Ta2CB (P-6m2); r2SCAN; ρ: 11.70 g/cm^3; nearest-neighbor distance averaged over all atoms: 2.173 Å; a: 3.763 Å; c-axis length: 4.454 Å; average B-site bond length (4 nearest neighbors): 2.186 Å
LaCu2Ge2 (I4/mmm); rMS-RPBEl; volume: 18.0 Å³ per atom
CdNbPt2 (P4/mmm); r2SCAN-L; volume: 17.0 Å³ per atom
KMg4Sb3 (R-3m), (0001) plane strained biaxially by +3%, remaining dimensions unchanged; PBEsol; lowest Γ-point phonon frequency excluding acoustic modes (imaginary reported as negative): 45.87 cm⁻¹
PtSeS (P3m1); rev-vdW-DF2; volume: 19.9 Å³ per atom
Sn2Te (P6_3/mmc), fixed Pt2Te cell; HSE06; calculated band gap E_g: 0.00 eV
CoSnSi (P21/m); PBEsol; ρ: 7.355 g/cm^3; nearest-neighbor distance averaged over all atoms: 2.416 Å; a: 4.539 Å; b-axis length: 4.016 Å; c-axis length: 5.301 Å; cell angle beta (conventional cell): 106.0 deg
RuZn6 (Fm-3m); PBEsol; volume: 14.7 Å³ per atom
Ta2Nb7 (C2/m); vdW-DF3-opt2; density of states N(E) averaged over approximately E_F ± 0.2 eV: 1.497 states/eV per atom
HfW3Se7Te (P3m1); r2SCAN+D3(BJ); volume: 22.1 Å³ per atom
La2P (Pnnm); BLYP; density of states N(E) averaged over approximately E_F ± 0.2 eV: 1.409 states/eV per atom
Li2AgAuS2 (C2/m); r2SCAN; ρ: 5.560 g/cm^3; nearest-neighbor distance averaged over all atoms: 2.389 Å; mean separation ⟨d⟩ between silver and its 2 closest neighbors: 2.429 Å; mean separation ⟨d⟩ between gold and its 2 closest neighbors: 2.327 Å